Simulation summary

Pt5Ag3 [C2/m, monoclinic] / HISS / electronic density of states near the Fermi level (within about 0.4 eV) 0.547 states/eV per atom
CaZn3In [Fmm2, orthorhombic] / optB88-vdW / electronic density of states near the Fermi level (within about 0.4 eV) 0.432 states/eV per atom
CaLa2Ag6 [P6/mmm, hexagonal] / r²SCAN+SOC / electronic density of states near the Fermi level (within about 0.4 eV) 0.644 states/eV per atom
HfRh6Sb [P4/mmm, tetragonal], neutral antimony vacancy, 32-atom supercell / HSE / electronic density of states near the Fermi level (within about 0.4 eV) 0.488 states/eV per atom
Cu [C2/m, monoclinic] / GGA-PBEsol / electronic density of states near the Fermi level (within about 0.4 eV) 0.285 states/eV per atom
CoNi3Cu4 [P-4m2], neutral Ni vacancy (next to 2 Co, 8 Cu and 2 Ni), 32-atom cell / GGA-PBEsol / electronic density of states near the Fermi level (within about 0.4 eV) 1.081 states/eV per atom / spin polarisation of the electronic states near the Fermi level -53.86 % / total spin magnetic moment of the cell 10.65 μB / maximum spin magnetic moment on a single atom 1.627 μB
RuNi2Al3 [P-3m1] / HSE / electronic density of states near the Fermi level (within about 0.4 eV) 0.381 states/eV per atom
Ta2Si [I4/mcm, tetragonal] / HSE / electronic density of states near the Fermi level (within about 0.4 eV) 0.415 states/eV per atom
SrIr5Zn7 [C2], Ga substituting for Zn (next to 4 Ir and 6 Zn), 1 in 14 / r²SCAN / electronic density of states near the Fermi level (within about 0.4 eV) 0.515 states/eV per atom
Ti4Cu4Al23Ga [Fmmm, orthorhombic] / LDA / electronic density of states near the Fermi level (within about 0.4 eV) 0.368 states/eV per atom
Hf3Sn2Se5Te5 [P1, triclinic], neutral tellurium vacancy (site 3 of 5), 30-atom supercell / r²SCAN+D3(BJ)-ATM / electronic density of states near the Fermi level (within about 0.4 eV) 0.220 states/eV per atom
Sr2Pd3P3 [Immm, orthorhombic] / r²SCAN / electronic density of states near the Fermi level (within about 0.4 eV) 0.337 states/eV per atom